First-principles data

orthorhombic Ba2Sc2O5 in Pbam
functional: r²SCAN+rVV10
volume per atom: 15.5 Å³/atom